First-principles data

| crystal | space group | case | functional | electron affinity χ [eV] |
|---|---|---|---|---|
| KZrF5(001) surface | Immm | 9.1 Å film | vdW-DF2 | 3.75 |
| Sc2CF2 | P-3m1 | two-dimensional (2D) nanosheet, 1 layer | r2SCAN+D3(BJ) | 3.70 |
| LiSeAsS(010) surface | Cm | 10.6 Å film | TASK | 3.86 |
| V2AuS4(110) surface | Imm2 | 12.3 Å film | r2SCAN meta-GGA | 4.81 |
| ScSeS | P-1 | (110) surface, 11.5 Å film | HSE06 hybrid DFT | 4.28 |
| Sr3BeN2O(110) surface | P4/mmm | 10.6 Å film | HISS | 1.37 |
| CdZn4S2Se3 | Imm2 | (100) surface, 7.9 Å film | r2SCAN+D3(BJ)-ATM | 3.75 |
| FrOsF6 | R-3 | (11-20) surface, 4.0 Å film | r2SCAN meta-GGA | 4.95 |